Simulation summary

Sb4Si3 (space group P6_3/m), +1.5% uniaxial strain along [1-100] by PBEsol => volume 31.6 Å³ per atom